Simulation summary

According to r²SCAN+rVV10, Ni2Ta3 in No. 139 has a ΔHf of -0.2 eV per atom.
At the r2SCAN level, niobium replacing bismuth (Nb_Bi) in tetragonal scheelite VBiO4 (1/4 substitution) shows a theoretical largest spacing between adjacent energy levels near the Fermi level of 1.497 eV and a theoretical gap between the highest occupied and lowest unoccupied levels of 0.016 eV.